First-principles data

Q: What does LDA give for monoclinic GaAl$_3$In$_2$Te$_5$Se [No. 8] (remark: doubtful: it includes the strain energy of another functional's geometry)?
A: The enthalpy of mixing ΔH$_{mix}$ from the Cm end members In$_2$Ga$_4$Te$_5$Se and In$_2$Al$_4$Te$_5$Se is -8.811 meV/atom.